Simulation summary

rhombohedral BiMgNi₂O₆ [R3] was studied in r2SCAN+rVV10 (remark: the magnetic order is undecided), where its magnetic moment equals 0.3 Bohr magnetons per atom. Within r2SCAN+rVV10, a CsCl (110)/BaS₃ (100) junction, coincidence cell 2 is found to have a work of separation of 0.319 J m-2, a minimum interfacial distance of 3.11 Å and a potential step due to the interface dipole of -1.56 eV. a ZnSe (110)/Si₃Ge (112) [diamond structure (110)] junction was studied in r2SCAN+rVV10, where its work of separation equals 1.87 J m-2, its minimum interfacial distance equals 2.34 Å and its potential step due to the interface dipole equals -0.323 eV. the AlP/In₀.₃₁₂₅Al₀.₅Ga₀.₁₈₇₅As₀.₂₅P₀.₇₅ heterojunction, (001) orientation, at the in-plane lattice constant of AlP was studied in HSE06 + SOC, where its conduction band step from AlP to In₀.₃₁₂₅Al₀.₅Ga₀.₁₈₇₅As₀.₂₅P₀.₇₅ equals 0.245 eV, its valence band step from In₀.₃₁₂₅Al₀.₅Ga₀.₁₈₇₅As₀.₂₅P₀.₇₅ to AlP equals -0.629 eV, its calculated bandgap of AlP equals 2.25 eV and its calculated bandgap of In₀.₃₁₂₅Al₀.₅Ga₀.₁₈₇₅As₀.₂₅P₀.₇₅ equals 1.87 eV. Pb (111) on top of N-terminated Ta₂N (1̄21̄1) (ε-Fe2N type) was studied in r2SCAN+rVV10, where its work of separation equals 1.52 J m-2, its work of adhesion Wad (at most 2γ_metal) equals 0.931 J m-2, its θc equals 0 ° and its equilibrium interface separation deq equals 1.81 Å. a BaNiO₃ (112̄0)/Ba₂HfS₄ (001) junction was studied in r2SCAN+rVV10, where its work of separation equals 0.849 J m-2, its minimum interfacial distance equals 2.55 Å and its potential step due to the interface dipole equals -0.00335 eV. Within r2SCAN+rVV10, Pmc21 AlGaN2(100) [wurtzite (11-20)] on Cm InGa3N4(010) [wurtzite (11-20)] is found to have a work of separation of 4.24 J m-2, a minimum interfacial distance of 1.87 Å and a potential step due to the interface dipole of -0.117 eV. a bilayer with Mg(OH)₂ on top of MoS₂ was studied in r2SCAN+rVV10 with HSE06 band edges, where its conduction band step from MoS₂ to Mg(OH)₂ equals 3.16 eV. Rh(001) on TiO2-ended SrTiO3(001) (cubic perovskite structure) was studied in r2SCAN+rVV10 (remark: this method failed a lab check: a work of adhesion's change between two substrates), where its work of separation equals 1.79 J m-2, its work of adhesion Wad (at most 2γ_metal) equals 1.79 J m-2 and its θc equals 115 °. Within HSE06 + SOC, the In₀.₁₂₅Al₀.₅₆₂₅Ga₀.₃₁₂₅As/InₓAl₁₋ₓP (x = 0.875) heterojunction, (001) orientation, at the in-plane lattice constant of In₀.₈₇₅Al₀.₁₂₅P is found to have a conduction band step from In₀.₁₂₅Al₀.₅₆₂₅Ga₀.₃₁₂₅As to In₀.₈₇₅Al₀.₁₂₅P of -0.258 eV, a valence band step from In₀.₈₇₅Al₀.₁₂₅P to In₀.₁₂₅Al₀.₅₆₂₅Ga₀.₃₁₂₅As of 0.307 eV, a calculated bandgap of In₀.₁₂₅Al₀.₅₆₂₅Ga₀.₃₁₂₅As of 1.62 eV and a calculated bandgap of In₀.₈₇₅Al₀.₁₂₅P of 1.67 eV. Within r2SCAN+rVV10, a Zn (0001)/hexagonal BN (0001) junction (remark: this method failed a lab check: work of separation) is found to have a work of separation of 0.394 J m-2. a Ti₂AlC (0001)/YFeO₃ (110) junction was studied in r2SCAN+rVV10, where its minimum interfacial distance equals 1.94 Å. the hexagonal MoTe₂ (0001)/PbSe (100) interface, coincidence cell 2 was studied in r2SCAN+rVV10 with HSE06 band edges, where its valence band step from PbSe to MoTe₂ equals -0.494 eV and its conduction band step from PbSe to MoTe₂ equals 0.404 eV. Within r2SCAN+rVV10, a NbSe₃ (001)/TiN (100) junction is found to have a work of separation of 1.00 J m-2, a minimum interfacial distance of 2.63 Å and a work function difference (NbSe₃ minus TiN) of 2.46 eV. Within r2SCAN+rVV10, a bilayer with SiH on top of MoTeS is found to have an interface binding energy of 9.92 meV Å⁻², an interface spacing of 2.65 Å and an interface dipole barrier of -0.0588 eV. a TiC (100)/PdSb₂ (100) junction was studied in r2SCAN+rVV10, where its work of separation equals 0.993 J m-2, its minimum interfacial distance equals 2.25 Å and its work function difference (TiC minus PdSb₂) equals -0.0710 eV. Within DFT-r2SCAN, HfO₂ covered by CoSb (remark: a learned potential made the glass; this method failed a lab check: effective work function on HfO₂) is found to have an eWF of 4.79 eV. Fm-3m HoN(100) on Fd-3m Ge(111) was studied in r2SCAN+rVV10 with HSE06 band edges (remark: 4f levels left out), where its valence band step from Ge to HoN equals -0.538 eV and its conduction band step from Ge to HoN equals -0.380 eV. V5Si3 [I4/mcm] (partner: Mg(0001), face: (0 0 1)) was studied in DFT-r2SCAN, where its adhesion work on the Mg(0001) surface (r2SCAN meta-GGA) equals 1.82 J m-2 and its ratio of work of adhesion to work of cohesion for the interface with Mg(0001) (DFT-r2SCAN) equals 1.49. Within a dielectric-dependent hybrid + SOC, the β-(InₓGa₁₋ₓ)₂O₃ (x = 0.125)/β-Al₁.₂₅In₀.₅Ga₀.₂₅O₃ heterojunction, (010) orientation, at the in-plane lattice constant of β-In₀.₂₅Ga₁.₇₅O₃ (remark: this method failed a lab check: barrier for holes) is found to have a valence band step from β-Al₁.₂₅In₀.₅Ga₀.₂₅O₃ to β-In₀.₂₅Ga₁.₇₅O₃ of 0.0983 eV. Within r2SCAN+rVV10 with HSE06 band edges, P-3m1 La2O3(0001) on R-3m SrCN2(11-20) is found to have a valence band step from SrCN₂ to La₂O₃ of -0.306 eV and a conduction band step from SrCN₂ to La₂O₃ of 0.560 eV. Within r2SCAN+rVV10 with HSE06 band edges, Fm-3m Cs2ZrCl6(110) on Pm-3m BaSnO3(110) is found to have a valence band step from BaSnO₃ to Cs₂ZrCl₆ of -0.880 eV and a conduction band step from BaSnO₃ to Cs₂ZrCl₆ of 1.46 eV. Within r2SCAN+rVV10, a SbI₃ (0001)/Bi₂Se₃ (0001) junction is found to have a work of separation of 0.256 J m-2, a minimum interfacial distance of 3.85 Å and a potential step due to the interface dipole of -0.146 eV. R-3m Sb(01-15) on Pnma SrCaSi(001), fit 2 was studied in r2SCAN+rVV10, where its minimum interfacial distance equals 2.57 Å and its potential step due to the interface dipole equals 1.83 eV.